| crystal | space group | system | theory | remark | result |
|---|---|---|---|---|---|
| Mo(N(CH3)2)4 adsorbed on Si-terminated tetragonal MoSi2(112) precovered with 3.6 N(CH3)2 per nm² | - | 1.65 nm² cell | r²SCAN+rVV10//rev-vdW-DF2 | the same calculation in rev-vdW-DF2 missed its lab check on clean surfaces | adsorption energy (negative if bound) -0.81 eV |
| an adatom of Hf on free-standing monolayer 1T-PtSe2 | - | - | rev-vdW-DF2 | - | most stable charge with Fermi level in mid gap 0.00 e |
| amorphous indium gallium zinc oxide with an atomic ratio of In:Ga:Zn = 1:1:4 | - | O atom (bonded to 4 Zn at 1.92 to 1.99 Å), quenched structure 2, no defects | LAK on r²SCAN geometries | such values missed their lab check; a learned potential made the glass | quadrupole coupling C_Q of ¹⁷O -0.56 MHz |
| slab model of the orthorhombic Pca21 ZrO₂ (011) surface (free-standing, 8 cation layers) | - | polar axis along c, 4 H₂O adsorbed on each surface and 1 H⁺ transferred from the positive to the negative surface per 38 Å² cell | PBEsol on r²SCAN+rVV10 geometries | not checked against measurements; some molecules are loosely bound and turn easily; sensitive to the arrangement of H | vacuum level at the polarization's positive face minus that at its negative face 0.86 eV |
| the gas-phase dissociative ionization e⁻ + NHCl → NCl⁺ + H + 2 e⁻ | - | - | r²SCAN-D4//ωB97X-D3(BJ) | not checked against measurements | thermochemical threshold energy at 0 K 14.21 eV |
| the gas-phase dissociative electron attachment e⁻ + AsH2(SiH3) → AsH2 + SiH3⁻ | - | - | r²SCAN-D4//ωB97X-D3(BJ) | not checked against measurements | thermochemical threshold energy at 0 K 1.35 eV |
| hexagonal beryllium oxide (BeO) | P6₃mc, hexagonal | IDB* configuration of the (112̄0) inversion domain boundary | DFT-r2SCAN | - | expansion normal to the fault 0.025 Å |
| the gas-phase reaction BH2(OEt) → BH(OEt) + H | - | - | a collision-limit estimate on ωB97M-V//PBE0-D3(BJ) | not checked against measurements | log10 of an upper bound on the high-pressure rate constant in s⁻¹ (200 °C) -31.6; log10 of an upper bound on the high-pressure rate constant in s⁻¹ (300 °C) -23.2; log10 of an upper bound on the high-pressure rate constant in s⁻¹ (400 °C) -17.2 |
| fluorine interstitial (F_i) in amorphous Ga-Zn oxide with Ga:Zn = 1:2 | - | q = -1, fluoride, d(F–Zn) = 2.03 Å, 2.16 Å | DFT-r2SCAN | a learned potential made the glass | highest harmonic wavenumber of the defect's atoms, with the host held 335 cm-1; Bader charge of that F -0.81 e |
| alpha-Al₂O₃ | - | nitrogen incorporated on the oxygen sublattice, charge 0, spin 1/2, about C2 symmetry, nucleus: Al with 5 O at 1.86 to 2.00 Å and 1 N at 1.89 Å, 1.89 Å from the atom with the most spin, mean of 2 alike | DFT-HSE06 | the isotropic part lacks core polarization | isotropic ²⁷Al hyperfine coupling a -20.3 MHz; axial ²⁷Al hyperfine coupling b (A∥ = a + 2b) 1.70 MHz |
| Al₂O₃/Al₀.₂₅Ga₀.₇₅N(0001) | - | O atom (bonded to 3 Al at 1.71 to 1.87 Å; 2.7 Å from the defect's centre; 5.2 Å into the amorphous Al2O3 from the interface at the Ga face (0001) of Al0.25Ga0.75N) at an O vacancy (charge +1; spin moment 1 μB; 3.2 Å into the amorphous Al2O3 from the interface at the N face (000-1) of Al0.25Ga0.75N) in a stack | r²SCAN ΔSCF on HSE06 geometries | atoms' shifts narrowly missed their lab check; one small model of the interface; the glass has partly ordered; the mean of any spin-split line | core-level O 1s binding-energy shift (relative to the mean line inside the amorphous Al2O3 without the defect) 0.86 eV |
| InGaZnO₄ (amorphous, low density, 4.75 g/cm³) | - | O atom (bonded to 1 In and 2 Ga; 2.95 Å from the defect) at interstitial H (charge -1; as H on metal; nearest metals Ga at 1.6 Å, Zn at 2.1 Å, Ga at 3.2 Å, Zn at 3.4 Å and In at 3.7 Å) | HSE06 on r²SCAN geometries | such values missed their lab check; a learned potential made the glass; usually not the lowest form at this charge | quadrupole coupling C_Q of ¹⁷O 5.02 MHz |